Simulation summary

We ran r2SCAN+rVV10 on Ba₂SrI₆ (barium strontium iodide) (P-3) and found that its calculated minimum direct band gap is 4.02 eV.
When NbI₃Br (P2₁/c) is calculated with DFT-HSE06, the calculated minimum direct band gap is 1.42 eV.
When CeNH (R-3m) is calculated with DFT-r2SCAN, the calculated minimum direct band gap is 1.35 eV.
When La₃YN₂Te₃ (Cm) is calculated with r2SCANh, the calculated minimum direct band gap is 2.07 eV, the D_calc is 6.00 g/cm³ and the energy above the lowest-energy combination of other phases is 42 meV per atom.
We ran HSEsol on RbBa₂Br₅ (rubidium barium bromide) (P2₁/c) and found that its calculated minimum direct band gap is 5.54 eV, its D_calc is 4.43 g/cm³ and its energy above the lowest-energy combination of other phases is -2 meV per atom.
When Li5Ca3MnN6 (Pnma) is calculated with DFT-r2SCAN, the calculated minimum direct band gap is 0.51 eV.
When alpha-manganese(IV) oxide is calculated with r2SCAN+U, the calculated minimum direct band gap is 1.99 eV. Experimentally, MnO2 (pyrolusite, P42/mnm) has a band gap of 0.25 eV.
When Ag₂TiBr₆ (silver titanium bromide) (R3) is calculated with DFT-HSE06, the calculated minimum direct band gap is 1.83 eV.